Compound; Symmetry; Case; Theory; Remark; Result
SiO2 on (110) silicon; -; "O atom (bonded to 2 Si at 1.61 to 1.62 Å with an angle of 126°; 2.0 Å from the defect's centre; 5.3 Å into the amorphous SiO2 from the interface) at a Si dangling bond (backed by three O) with added F (charge 0; 4.6 Å into the amorphous SiO2 from the interface) in a stack"; DFT-HSE06; one small model of the interface; IAO atomic charge of oxygen in the electronic ground state -0.92 e
oxygen vacancy (V_O) in low-density amorphous InGaZnO4 (ρ = 5.53 g/cm³); -; N = 168 atoms, sample 3; HSE06 (relaxed in HSE06) + transition-state theory with r²SCAN prefactors; "a learned potential made the glass; not checked against measurements; corrected for the glass's own relaxation"; "log10 diffusion coefficient (cm²/s) of the defect with charge +2 at T = 100 °C -17.9; log10 diffusion coefficient (cm²/s) of the defect with charge +2 at T = 200 °C -14.4; log10 diffusion coefficient (cm²/s) of the defect with charge +2 at T = 300 °C -12.2; log10 diffusion coefficient (cm²/s) of the defect with charge +2 at T = 400 °C -10.6"
amorphous GaZnO_x (Ga/Zn = 5/1); -; "Ga atom (bonded to 4 O; 3.28 Å from the defect) at interstitial H (charge -1; as H on metal; nearest metals Ga at 1.5 Å, Zn at 2.0 Å, Ga at 3.0 Å, Ga at 3.3 Å and Ga at 3.3 Å)"; DFT-r2SCAN; "not checked against measurements; a learned potential made the glass; usually not the lowest form at this charge; includes a lasting rearrangement of the glass; without the cell's charged background, about 0.2 eV higher per unit of positive charge; with the core hole its sign may differ"; "Ga 1s BE shift (initial state only) vs. mean Ga BE of the defect-free film -0.18 eV; initial-state ΔBE(Ga 1s) vs. the same atom without the defect 0.17 eV"
Si; -; vanadium interstitial next to substitutional Au, charge -1, spin 3/2, about C3v symmetry, nucleus: Si with 4 Si at 2.35 to 2.36 Å, 6.09 Å from the atom with the most spin, mean of 6 alike; DFT-HSE06; sensitive to the k-mesh; "local spin population from Voronoi analysis -0.007 electrons; l = 0 projected spin population in the atom's PAW sphere -0.001 electrons; p-projected spin magnetization within the atom's PAW sphere -0.003 electrons"
SiH2(NHtBu)2 adsorbed on bare Ta(110); -; coverage 0.81 per nm², reacted: split into SiC8H21N2 (on Ta) and H (on Ta), 1 Si-H bond opened; r²SCAN+rVV10; "this method missed its lab check; other products may be lower"; ΔE_ads, reactive, from the gas phase (exothermic < 0) -4.06 eV
missing O atom near the interface of a GeO2 film on Ge(111); -; 0.6 Å from interface 1 in a-GeO2, coordinated by 2 Ge; DFT-HSE06; "one site in one model; this method missed its lab check"; "Hubbard U of the defect level, U_eff, with q = 0 as the middle charge state 2.34 eV; Hubbard U of the defect level, U_eff, with q = -1 as the middle charge state 0.05 eV"
β-phase Si3N4(0001) at coverages of 6.0 NH2 nm⁻² and 6.0 NH nm⁻²; -; "reaction N-Zr(NH2)(NMe2)2* + NH3 → N-Zr(NH2)2(NMe2)* + HNMe2 (co-reactant's ligand exchange; following N-H* + Zr(NMe2)4 → N-Zr(NMe2)3* + HNMe2 and then N-Zr(NMe2)3* + NH3 → N-Zr(NH2)(NMe2)2* + HNMe2; the grafted Zr is bonded to one NH and one NH2 of the surface), in-plane supercell area of 1.50 nm²"; RPBE//r²SCAN+rVV10; not checked against measurements; "energy of reaction ΔE_r (reactants and products both separated) -0.24 eV; overall reaction energy at the most favourable site found (isolated reactants → isolated products) -0.10 eV; E(adsorbed products before desorption) − E(separated reactants) 0.02 eV; gaseous product desorption energy -0.26 eV"
reaction SiH3CH3* → CH3* + SiH3* on Si-terminated C54-TiSi2(111) precovered with 3.9 (Cp) per nm²; -; in-plane cell area 1.82 nm²; rev-vdW-DF2; "the layer has a lower arrangement that the search missed; the surface itself rearranges; the layer rearranges into a lower form than its reference; DFT didn't follow the whole path"; "C–Si distance in the transition state, breaking bond 2.13 Å; TS imaginary mode frequency with a frozen slab (absolute value) 217 cm^-1; q_ads(TS), net Bader charge -0.76 e; zero-point vibrational energy correction to the forward reaction barrier -0.05 eV"
MoC; P-6m2; Sn migration by the vacancy mechanism, on C's site, paired with a vacancy of C, rich limits set by the pure elements or spontaneous vacancies, ignoring other compounds; optB86b-vdW on r²SCAN geometries; "the same calculation in r2SCAN missed its lab check; an upper bound; diffusion in real samples may be far faster"; "diffusion activation energy at the equilibrium vacancy concentration under Mo-rich conditions 4.11 eV; diffusion activation energy at the equilibrium vacancy concentration under C-rich conditions 4.56 eV"
Ge4Se3S; P-1; interstitial Ag, an ordered alloy; r²SCAN+rVV10 with HSE06 band edges; "a lower state may be missing; less sure for a partly filled d or f shell"; "E(+/−) - E_VBM 0.95 eV; E_CBM - E(+/−) 0.50 eV"
a-GeS2; -; one N2 molecule; transition-state theory on r²SCAN+rVV10; "not checked against measurements; a learned potential made the glass; uncertain by an order of magnitude or more; a real film may be far more permeable; in some cells the top is approximate, as no saddle converged, or one of the path's saddles is unconfirmed, so the barrier may be too low, or the energy may include a settling of the glass"; "common logarithm of the infinite-dilution permeability in mol m⁻¹ s⁻¹ Pa⁻¹ at T = 25 °C (median of 5 supercells) -23.6; common logarithm of the infinite-dilution permeability in mol m⁻¹ s⁻¹ Pa⁻¹ at T = 200 °C (median of 5 supercells) -20.3; common logarithm of the infinite-dilution permeability in mol m⁻¹ s⁻¹ Pa⁻¹ at T = 400 °C (median of 5 supercells) -18.5"
c-BN; -; Fe on the B site, N↑ − N↓ equivalent to 4 μB at q = +1 and 5 μB at q = 0, higher-lying local minimum at q = +1; DFT-HSE06; "a lower electronic state was found; such energies were too low in their lab check"; "vertical PL energy, conduction band electron captured by the defect at q = +1 4.88 eV; Franck-Condon photoionization energy for electron release from charge 0 5.72 eV; photon energy of vertical emission on hole capture at charge 0, if radiative 0.06 eV; E_abs for hole photoemission to the valence band from q = +1 (vertical) 0.91 eV"
reaction AlH(EtCp)* → AlH* + (EtCp)* on Al/Ru-terminated RuAl(110); -; -; harmonic transition-state theory on RPBE//rev-vdW-DF2; an adsorbate's ring lies on the surface, and has nearly left its metal; "lg(k_fwd/s⁻¹) at 200 °C 9.8; lg(k_fwd/s⁻¹) at 300 °C 10.5; lg(k_fwd/s⁻¹) at 400 °C 11.1"
Ta2Si; I4/mcm; free-standing 0.49 nm diameter [001] nanowire, 6 atoms per repeat, as Ta4Si2; DFT-r2SCAN; "not checked against measurements; magnetic here, unlike the bulk, perhaps spuriously"; "E − E_bulk per atom at 0 K 2.530 eV atom⁻¹; effective surface energy γ_eff at 0 K (excess energy per nominal area) 3.11 J m-2"
gas-phase addition WO2Cl2 + SiCl(CH3)3 → WO(Si(CH3)3(O))Cl3; -; -; ωB97X-D3(BJ); -; "q(W) (Hirshfeld, reactant 1) 0.78 e; separation between the Si and Cl atoms of the second reactant's reacting bond 2.08 Å; second-reactant Mayer bond order for the Si–Cl bond that undergoes reaction 1.09; Hirshfeld partial charge on the Si atom of the second reactant 0.39 e"
amorphous In-Ga-Zn-O (In:Ga:Zn = 1:4:1); -; Ga atom (bonded to 4 O at 1.80 to 1.90 Å) (the higher in coupling of 2 such), sample 8, generated by quenching, no defect introduced; r²SCAN with semicore states; "such values missed their lab check; a learned potential made the glass"; ⁷¹Ga quadrupole coupling constant (C_Q) 27.8 MHz